{"compound": "ordered InTe0.5Se0.5(11-24)", "space_group": "#187", "method": "r²SCAN+rVV10", "surface formation energy [J m⁻²]": 0.60}
{"compound": "TiMoMn4", "space_group": "#216", "method": "r2SCAN meta-GGA", "compression modulus [GPa]": 102}
{"compound": "PbGeTe2", "space_group": "#160", "method": "HSE06 hybrid DFT", "theoretical bandgap [eV]": 1.06}
{"compound": "GeIrO3", "space_group": "P-3m1", "method": "r2SCAN meta-GGA", "net magnetic moment μ [Bohr magnetons per atom]": 0.00}
{"compound": "Mn2VS4", "space_group": "#12", "method": "r²SCAN+rVV10", "V/N [Å3/atom]": 17.4}
{"compound": "GaSiO2", "space_group": "#14", "method": "r2SCAN meta-GGA", "net magnetic moment μ [Bohr magnetons per atom]": 0.00}
{"compound": "Cd3NiCr8S16(023)", "space_group": "#9", "method": "r2SCAN meta-GGA", "remark": "may be polar", "surface formation energy [J m⁻²]": 0.84}
{"compound": "Mn2OF2", "space_group": "#15", "method": "r²SCAN+U", "calculated density [g/cm3]": 4.33}
{"compound": "CaMgRh2O5", "space_group": "P21/m", "method": "r2SCAN meta-GGA", "formation enthalpy [eV per atom]": -1.91}
{"compound": "Ti2Zn3Sn", "space_group": "#26", "method": "r2SCAN meta-GGA", "V/N [Å3/atom]": 16.2}
{"compound": "YZrCo4", "space_group": "#216", "method": "DFT (PBEsol)", "logarithmically averaged phonon energy ħω_log [meV]": 18.8, "λ⟨ω²⟩ [meV²]": 145}
{"compound": "In2TaO5", "space_group": "#1", "method": "r2SCAN meta-GGA", "V/N [Å3/atom]": 13.8}